Calculated properties

Crystal  Space group  Case  Method  Remark  Ionization potential (IP) [eV]
HfSeTe  #12  2D form, 1 monolayer  r2SCAN meta-GGA  -  5.07
Ag2BiSbSe4 (110) surface  #74  8.6 Å thick layer  DFT (PBEsol)  -  4.50
KHgS (001) surface  #12  21.3 Å thick layer  r2SCAN+rVV10  -  3.22
SbAsO3  -  neutral As-on-Sb antisite in a sheet, 30-atom cell  DFT (PBEsol)  doubtful  6.06